vanadium(III) orthophosphate (Pnma)
functional: r²SCAN+U
elastic modulus c44: 49.2 GPa
elastic modulus c55: 45.2 GPa
elastic modulus c66: 65.7 GPa

CNSc6Sn2 (P4/mmm)
functional: DFT (r2SCAN)
Sc–N nearest-neighbor distance: 2.22 Å
Sc–C nearest-neighbor distance: 2.24 Å
Sc–Sn nearest-neighbor distance: 3.16 Å

Ag2GaAl (C2/c)
functional: DFT (r2SCAN)
abs. cross section per particle volume (small sphere in water, 400–700 nm): 8.7 μm²/μm³
abs. cross section per particle volume (small sphere in water, 700–1350 nm): 3.0 μm²/μm³

Co2La4Mg3 (P2/m)
functional: DFT (r2SCAN)
La-5d N(EF) per eV per La atom: 1.04
La-4f N(EF) per eV per La atom: 0.10
Co-3d N(EF) per eV per Co atom: 0.47